First-principles data

compound, symmetry, theory, remark, bulk over shear modulus, longitudinal sound speed [km/s], transverse sound speed [km/s], mean sound speed [km/s], Debye temperature [K], minimum lattice thermal conductivity [W/(m K)]
Ti₂Co₂IrPtAl₂, No. 115, r²SCAN, "metallic, and in good metals electrons carry most of the heat", 2.01, 5.78, 3.16, 3.52, 438, 1.2